Computed values

At the r2SCAN molecular dynamics level, the recoil ejection of HfF from the surface of initially bare amorphous HfO2, then modified (O replaced by 2 F: 2.5 per nm²) (kick along the outward normal to the group HfF as a whole, which has 2 Hf-O and 2 Hf-F bonds to the surface and whose Hf lies 1.83 Å below the highest atom, 1.19 nm² cell at 0 K, one trajectory after a recoil of 17.18 eV, the departing fragment being the kicked atoms with any ligands that hung on them, less any that have broken away) (remark: a learned potential made the glass) shows a normal-component kinetic energy of the leaving fragment at 144.86 fs of 3.25 eV and a normal-component kinetic energy of the leaving fragment at 177.14 fs of 2.16 eV.
At the rev-vdW-DF2//r2SCAN+rVV10 level, the reaction Mg* + 2 Cl* + CH3COOH(g) → Mg vacancy + MgCl(CH3COO)(g) + HCl(g) at a top Mg atom (originally bonded to 5 Cl) on MgCl2(10-14) (1.56 nm² cell) (remark: r2SCAN+rVV10 missed its lab check on which materials etch) shows a total reaction energy per atom removed of 2.80 eV.
At the harmonic transition-state theory on rev-vdW-DF2 level, the reaction SiHCl3* → SiCl3* + H* on Si-terminated tetragonal MoSi2(112) precovered with 14.5 F per nm² (1.24 nm² cell) (remark: this method missed its lab check on clean surfaces' barriers; the surface itself rearranges; the layer has a lower arrangement that the search missed; the layer rearranges into a higher form than its reference, and a lower one may exist; may include a further rebuilding of the surface; may be too fast, as any rise to the separated fragments isn't counted) shows a log10 of the forward rate constant in s⁻¹ at 200 °C of -4.9, a log10 of the forward rate constant in s⁻¹ at 300 °C of -1.9 and a log10 of the forward rate constant in s⁻¹ at 400 °C of 0.2.
According to hybrid DFT (HSE06), a Si vacancy near the interface of a HfO2/SiO2 stack on Si(110) (0.8 Å into the Si from interface 1, the upper (110) face of Si against SiO2, at a site bonded to 1 O + 3 Si) (remark: one site in one model; one charge is only metastable; includes a wider rearrangement of the stack; this method missed its lab check; includes rebonding) has a mass-weighted displacement ΔQ between charge states +2 and 0 of 24.6 amu^½ Å.
At the r2SCAN on r2SCAN+rVV10 geometries level, the reaction Al-N + H2 → Al-H + H-N of one molecule with one Al-N bond in Al3O3N in the amorphous state (at one 1.89 Å bond picked as typical, with the attacked Al bonded to 1 O and 3 N, and the leaving N to 4 Al at angles of 82°, 88° and 114° to the bond) (remark: barely checked against measurements; a learned potential made the glass; other bonds change too; probably about 0.2 eV too low, to judge by coupled cluster on molecules; the search is unsure in glasses with a metal; the attacked bond doesn't fully break) shows a saddle-point energy (isolated molecule + pristine glass taken as zero) of 3.01 eV and an E_TS − E(lowest state of the molecule beside the bond) of 0.79 eV.
At the DFT (r2SCAN) level, (V_O + H) near the interface of amorphous SiO2 with overlying monoclinic HfO2(001) (0.7 Å into the monoclinic HfO2 from interface 1) (remark: one site in one model; a metastable level in HSE06; the passivant doesn't stay bonded at the defect; a nearby site is lower; a lower state of another sort isn't counted; its depth differs with its charge; the same calculation in HSE06 missed its lab check) shows a height of the +2/+1 charge-state transition level above the valence band maximum of monoclinic HfO2 of 0.52 eV.
According to r2SCAN on HSE06 geometries, the complex formed by a substitutional Al dopant and a C interstitial (Al_C–C_i) in cubic diamond (carbon) (charge 0, spin 1/2, about C1 symmetry, nucleus: C with 3 C at 1.33 to 1.44 Å, part of the defect and with the most spin) has a spin density integrated over the atom's Voronoi cell of 0.672 electrons.
At the DD-PBE0 on HSE06 geometries level, substitutional Co on the Hf site (Co_Hf) in ordered Hf0.5Zr0.5O2 in #7 (polar orthorhombic phase, Hf and Zr in alternate (001) planes, charge 0, spin 5/2, about C1 symmetry, nucleus: Zr with 7 O at 2.05 to 2.29 Å, 3.65 Å from the atom with the most spin) (remark: a lower, rearranged state exists) shows a spin density integrated over the atom's Voronoi cell of 0.008 electrons.
According to rev-vdW-DF2, the reaction Ta(CH3)3Cl2* + Al* → Ta(CH3)3Cl* + AlCl* on Al-terminated Al3Ta(110) precovered with 17.2 Al per nm² (1.4 nm² cell) (remark: a lower path, on which other bonds change too, may exist) has a Ta-Cl bond length in the transition state (breaking bond) of 2.80 Å, a Cl-Al bond length in the transition state (forming bond) of 2.51 Å, a magnitude of the imaginary vibrational wavenumber at the saddle point, slab kept rigid of 49 cm^-1, a net adsorbate charge at the transition state from Bader analysis of -0.48 e and a zero-point vibrational energy correction to the forward reaction barrier of 0.00 eV.
According to DD-PBE0 on HSE06 geometries, the complex formed by substitutional Li on the Ga site and substitutional S on the N site (Li_Ga–S_N) in wurtzite gallium(III) nitride in #186 (charge +1, spin 1, about Cs symmetry, nucleus: N with 3 Ga at 1.94 to 1.98 Å and 1 Li at 2.12 Å, with the most spin, mean of 2 alike) has an isotropic hyperfine parameter A_iso of ¹⁴N of 11.9 MHz, a ¹⁴N anisotropic hyperfine constant b (A∥ = a + 2b) of 17.2 MHz, a quadrupolar coupling constant C_Q for nitrogen-14 of 3.99 MHz and a spin density integrated over the atom's Voronoi cell of 0.730 electrons.
At the binary-encounter-Bethe (BEB) theory on Hartree-Fock orbitals with an ωB97M-V threshold level, gaseous SbOBr2 (name: dibromooxoantimony) (remark: this method missed its lab check; its ionization threshold is unsure) shows a peak total electron-impact ionisation cross-section of 12.8 Å².
According to DFT (r2SCAN), an O atom (bonded to 2 In and 2 Zn; to 2 In and 1 Zn without the defect; 3.36 Å from the defect) at interstitial H (charge +1; as a hydroxyl; nearest metals Zn at 2.4 Å, Zn at 2.4 Å, Zn at 2.5 Å, Zn at 2.5 Å and In at 3.0 Å) in amorphous In-Zn oxide (In:Zn = 1:3) (remark: such values missed their lab check; a learned potential made the glass; includes a lasting rearrangement of the glass) has an electric quadrupole coupling constant C_Q of the O-17 nucleus of -3.48 MHz and a η (EFG) of 0.81.
According to DD-RSH-CAM, a N interstitial (N_i) in cubic lanthana (remark: a lower state may be missing; r2SCAN misplaces the host's 4f levels; the host's gap may be too wide; this method missed its lab check) has a (2+/3+) thermodynamic transition level above the valence band edge of 1.87 eV, a (2+/3+) thermodynamic transition level below the conduction band edge of 4.35 eV, a (0/2+) thermodynamic transition level above the valence band edge of 3.05 eV, a (0/2+) thermodynamic transition level below the conduction band edge of 3.17 eV, a (-/0) thermodynamic transition level above the valence band edge of 3.73 eV and a (-/0) thermodynamic transition level below the conduction band edge of 2.49 eV.
According to DFT (r2SCAN), C on O's site next to Y on Zr's site in monoclinic ZrO2 in P21/c (charge +2, at a 3-fold site of O, C1 symmetry, local vibrational mode: the 2nd highest of 2, mainly a stretch of O-C) (remark: its lab check passed, but had no case like this) has a Δω_harm (¹²C→¹³C at defect C) of -22.5 cm^-1 and a change in harmonic vibrational frequency on ¹⁸O labelling of one ¹⁶O lying 1.41 Å from the C of the defect of -15.4 cm^-1.
According to LAK ΔSCF on r2SCAN geometries, an In atom (neighbours O at 2.06, 2.10, 2.11, 2.15 and 2.22 Å; nearest metal In at 3.14 Å; 2.58 Å from the defect) at interstitial H (charge +1; as a hydroxyl; nearest metals In at 2.6 Å, In at 2.6 Å, In at 2.6 Å, In at 2.8 Å and In at 3.4 Å) in a-InZnO (In:Zn = 5:1) (remark: not checked against measurements; a learned potential made the glass; without the cell's charged background, about 0.2 eV higher per unit of positive charge) has an In 3d core-level shift (CLS) from the mean In binding energy in the pristine film of -0.11 eV.
According to hybrid DFT (HSE06), the (V_O + N) complex near the interface of an amorphous Al2O3 layer on ZnO(11-20) (0.5 Å into the amorphous Al2O3 from interface 1) (remark: one site in one model; this method missed its lab check) has an A_iso(14N) of the atom with the highest spin population, q = 0 of 25.4 MHz.
At the r2SCAN+rVV10 level, a polar Pca2_1 HfO2(001) slab between the (110) faces of two molybdenum electrodes shorted together (8 cation planes thick, bcc Mo strained to fit the film, abrupt single-domain model, polarization counted from cubic fluorite, with 1/2 O removed for each outermost cation at its top interface, polarized toward the top interface, at the interface that the polarization points toward) (remark: not checked against measurements; the film reconstructed here) shows a surface density of contacts between the film's O and the electrode's Mo of 7.6 per nm², a shortest O(film)–Mo(electrode) distance of 2.13 Å, a mean contact distance between the film's oxygen and the electrode's molybdenum atoms of 2.26 Å, a surface density of contacts between the film's Hf and the electrode's Mo of 31.8 per nm², a shortest Hf(film)–Mo(electrode) distance of 2.68 Å and a mean contact distance between the film's hafnium and the electrode's molybdenum atoms of 3.21 Å.
At the r2SCAN molecular dynamics level, the recoil ejection of Al(NH2) from the surface of AlN(0001) with 3/4 ML NH2 and 1/4 ML NH3 on the Al top layer (kick along the outward normal to the group Al(NH2) as a whole, which has 3 Al-N bonds to the surface and whose Al lies 2.42 Å below the highest atom, 1.00 nm² cell at 0 K) (remark: not checked against measurements; may be off, as the trajectory didn't conserve energy well; the threshold for a recoil of one of its atoms alone could be quite different) shows a recoil threshold E_th, Al removed as Al(NH2)2 of 13.6 eV.
According to harmonic transition-state theory on rev-vdW-DF2, the Si2Cl6* → SiCl2SiCl3* + Cl* step on Si-terminated Mo3Si(110) at a CO precoverage of 3.0 nm⁻² (1.35 nm² cell) (remark: this method missed its lab check on clean surfaces' barriers; any barrier to entering the layer is left out; DFT didn't follow the whole path; may be too fast, as any rise to the separated fragments isn't counted) has a log10 of the reactive sticking coefficient at 300 °C, neglecting site blocking by the layer of -0.4.
At the HISS level, substitutional Ir on the Zn site (Ir_Zn) in B4 zinc(II) oxide (net spin 1 μB at charge +2 and 2 μB at charge +1) (remark: this method missed its lab check) shows a (+/2+) thermodynamic transition level above the valence band edge of 1.82 eV and a (+/2+) thermodynamic transition level below the conduction band edge of 1.64 eV.
According to DFT (r2SCAN), the complex formed by substitutional Si on the Ga site and a vacancy on the As sublattice (Si_Ga–V_As) in zincblende gallium(III) arsenide in #216 (in its lowest form at each charge) (remark: the pair may not be bound) has a (0/2+) thermodynamic transition level above the valence band edge of 0.31 eV, a dε(+2/0)/dP, referenced to the VBM of -65 meV/GPa and a pressure coefficient of the depth of the (+2/0) charge transition level below the conduction band edge of 176 meV/GPa.
According to DFT (r2SCAN), a single S atom inserted into amorphous Ta36Si14N50 (in one cell, at the highest saddle of the easiest endless path, with nearby atoms Si 2.03, Ta 2.34, Ta 2.61, Ta 2.63 Å away) (remark: a learned potential made the glass) has a QTAIM charge on S of -1.44 e, an estimated partial volume per S atom of 8.9 Å3 and a largest displacement of any host atom (here Si) of 1.75 Å.
According to DFT (r2SCAN), an O atom (bonded to 1 Ga and 2 Zn; to 1 In, 1 Ga and 2 Zn without the defect; 1.82 Å from the defect) at interstitial H (charge -1; as a hydroxyl; nearest metals Zn at 2.6 Å, Zn at 2.6 Å, Zn at 2.6 Å, Ga at 2.7 Å and Zn at 2.7 Å) in In-Ga-Zn oxide (amorphous, 1:3:6 metal atomic ratio) (remark: not checked against measurements; a learned potential made the glass; metals trap two of the electrons, and in HSE06 such forms are almost never as stable as charge +1; includes a lasting rearrangement of the glass; without the cell's charged background, about 0.2 eV higher per unit of positive charge; with the core hole its sign may differ) has an initial-state chemical shift of the O 1s binding energy from its mean in the defect-free film of -0.09 eV and a defect-induced initial-state shift in the O 1s binding energy of the same atom of 0.06 eV.
According to RPBE on rescaled rev-vdW-DF2 geometries, one magnesium atom incorporated on the silicon sublattice of Ti5Si3 at 2.6 Å below the Si/Ti-terminated (0001) face (remark: the same calculation in rev-vdW-DF2 missed its lab check on pure metals; run without spin, though it may be magnetic; reference state: run without spin, though it may be magnetic) has a segregation energy E_seg with respect to the same type of site at a depth of 5.1 Å (negative if this site is favoured) of -0.15 eV.
According to DFT (r2SCAN), antipolar orthorhombic (Pbca) ZrO2 co-doped with 6.25 cat.% Ca and 6.25 cat.% W (stress-free, one quasi-random Zr28Ca2W2O64 cell) (remark: not checked against measurements) has a theoretical bandgap (counting any defect levels) of 3.0 eV.
According to HSE06-D3(BJ)//r2SCAN+rVV10, the etch step (*Ge)2(*GeBr)GeBr + HF(g) → (*Ge)2(*GeBr)GeF + HBr(g) (HF replacing Br) on Br-terminated Ge(100)-(2×1) (one Br per dimer atom) (1.28 nm² cell) (remark: r2SCAN+rVV10 missed its lab check on barriers) has an energy barrier from the adsorbed reactants to the transition state of 1.31 eV, an energy of the transition state with respect to the infinitely separated reactants of 1.12 eV, an activation energy of the reverse reaction starting from the adsorbed products of 0.66 eV and an overall energy barrier (largest increase from any state to a subsequent one, including desorption) of 1.31 eV.
According to DFT (r2SCAN), migration of the Pd interstitial in cubic yttria (path: the lowest for long-range travel, charge 0) (remark: not checked against measurements) has a migration barrier of 0.41 eV.
At the DFT (r2SCAN) level, substitutional Mg on the Al site (Mg_Al) in theta-aluminum oxide (on the Al site with 6 O neighbours at a mean 1.93 Å, net spin 1 μB at charge 0 and 0 μB at charge -1) (remark: depends on the cell's size; from an extrapolated curve; such barriers missed their lab check, and real ones can be far lower) shows a classical hole trapping barrier from configuration-coordinate potential energy curves, defect charge -1 before capture of 0.02 eV and a Marcus barrier for hole capture in charge state -1 of 0.02 eV.
At the harmonic transition-state theory on rev-vdW-DF2 level, CH3CH2OH(ads) → CH2CH2OH(ads) + H(ads) on Ir(111) at a PF3 precoverage of 2.9 nm⁻² (1.03 nm² cell) (remark: this method missed its lab check on clean surfaces' barriers) shows a log10 of the forward rate constant in s⁻¹ at 200 °C of 6.1, a log10 of the forward rate constant in s⁻¹ at 300 °C of 7.1, a log10 of the forward rate constant in s⁻¹ at 400 °C of 7.8 and a 300 °C reverse rate constant per site at unit coverages, log10(k/s⁻¹) of 6.3.
According to DFT (r2SCAN), a Ga atom (bonded to 4 O; 3.49 Å from the defect) at an O vacancy with two H 2.2 and 4.7 Å away (charge +2; as one H on metal and a hydroxyl; the missing O was bonded to 2 In, 1 Ga and 1 Zn; the metals nearest to the vacant site are Zn at 2.0 Å, Ga at 2.1 Å, In at 2.5 Å, In at 2.9 Å and Ga at 3.2 Å) in In-Ga-Zn oxide (amorphous, 1:2:1 metal atomic ratio) (remark: not checked against measurements; a learned potential made the glass; without the cell's charged background, about 0.2 eV higher per unit of positive charge; with the core hole its sign may differ) has an initial-state chemical shift of the Ga 1s binding energy from its mean in the defect-free film of -0.45 eV and a defect-induced initial-state shift in the Ga 1s binding energy of the same atom of 0.01 eV.
According to HSE06 ΔSCF on r2SCAN+rVV10 geometries, a Hf atom (bonded to 4 N, and to 2 O of the surface) of intact adsorbed Hf(NMe2)4 on hydroxylated anatase TiO2(001), with 4.7 terminal OH per nm² (coverage 0.78 per nm²) (remark: not checked against measurements; the real surface's full reconstruction is left out; at best metastable, as a reacted form is lower; less sure for a transition metal in a compound) has a Hf 4f7/2 core-level binding energy shift relative to hafnium bonded to 4 nitrogen atoms in gas-phase tetrakis(dimethylamido)hafnium of 1.26 eV.
According to HSE06 on r2SCAN geometries, cubic BN (F-43m) with C on 3.12% of the B sites (2.7×10²¹ cm⁻³) (periodic array of neutral dopants, at the undoped r2SCAN lattice, site symmetry 3m, no spin-orbit coupling) (remark: not checked against measurements) has a M_tot per dopant of 1 μB, a local magnetic moment of C of 0.44 μB and a spin moment on the atoms adjacent to C of 0.13 μB.